DFT results

r²SCAN predicts that Mo incorporated on the In sublattice in indium(III) phosphide (total magnetic moment 2 μB for q = +1 and 1 μB for q = 0) (remark: such energies were too low in their lab check) has a vertical photoluminescence energy for electron capture at charge +1 of 0.05 eV, a vertical electron photoionization energy of the defect in charge state 0 of 0.23 eV, an E_em for hole capture at q = 0 (vertical, if radiative) of 0.80 eV and a vertical photoionisation energy for hole release from charge state +1 of 0.97 eV.
HSE gives C on O's site next to Si on Hf's site in monoclinic HfO2 (space group P21/c) (on the O site with 4 Hf neighbours at a mean 2.20 Å, net spin 0 μB at charge 0 and 1 μB at charge -1) (remark: it has rearranged away from the named sites; one charge is never the lowest (negative U); a lower electronic state was found; the host also self-traps holes; such energies were too low in their lab check) an E_em for hole capture at q = -1 (vertical, if radiative) of 1.28 eV.
HSE gives Cl on C's site next to interstitial C in 4H-SiC (space group P63mc) (on the hexagonal site of C, net spin 0 μB at charge +1 and 1 μB at charge 0, in a metastable form at charge +1) (remark: it has rearranged away from the named sites; such energies were too low in their lab check) a vertical photoluminescence energy for electron capture at charge +1 of 0.33 eV, a vertical electron photoionization energy of the defect in charge state 0 of 1.29 eV, an E_em for hole capture at q = 0 (vertical, if radiative) of 1.85 eV and a vertical photoionisation energy for hole release from charge state +1 of 2.81 eV.
r²SCAN predicts that Au incorporated on the Al sublattice in aluminium nitride (total magnetic moment 1 μB for q = -1 and 0 μB for q = -2) (remark: such energies were too low in their lab check) has a vertical photoluminescence energy for electron capture at charge -1 of 1.91 eV, a vertical electron photoionization energy of the defect in charge state -2 of 3.20 eV, an E_em for hole capture at q = -2 (vertical, if radiative) of 1.70 eV and a vertical photoionisation energy for hole release from charge state -1 of 3.00 eV.
DD-r2SCAN gives Be incorporated on the Ga sublattice adjacent to Sc incorporated on the Ga sublattice in gallium(III) nitride (total magnetic moment 1 μB for q = 0 and 0 μB for q = -1) (remark: such values missed their lab check) a vertical photoluminescence energy for electron capture at charge 0 of 1.76 eV and a vertical photoionisation energy for hole release from charge state 0 of 1.93 eV.
HISS gives a substitutional As dopant adjacent to interstitial H in cubic carbon (space group Fd-3m, cubic) (net magnetization 1 μB (q = +1), 0 μB (q = 0), metastable geometry for q = 0) (remark: the pair isn't bound at some charges; such values missed their lab check) a vertical photoluminescence energy for electron capture at charge +1 of 2.52 eV, a vertical electron photoionization energy of the defect in charge state 0 of 3.11 eV, an E_em for hole capture at q = 0 (vertical, if radiative) of 2.91 eV and a vertical photoionisation energy for hole release from charge state +1 of 3.50 eV.
HISS predicts that a vacancy of O in rhombohedral LaAlO3 (space group R-3c) (net spin 0 μB at charge +2 and 1 μB at charge +1) (remark: such values missed their lab check) has a vertical photoluminescence energy for electron capture at charge +2 of 0.68 eV, a vertical electron photoionization energy of the defect in charge state +1 of 3.28 eV, an E_em for hole capture at q = +1 (vertical, if radiative) of 2.88 eV and a vertical photoionisation energy for hole release from charge state +2 of 5.48 eV.
r²SCAN predicts that Al incorporated on the Zr sublattice adjacent to interstitial H in hafnium zirconate (space group Pc, monoclinic) (net magnetization 1 μB (q = -1), 0 μB (q = -2), metastable geometry for q = -1) (remark: one charge is never the lowest (negative U); such energies were too low in their lab check) has a vertical photoluminescence energy for electron capture at charge -1 of 0.42 eV and a vertical electron photoionization energy of the defect in charge state -2 of 4.30 eV.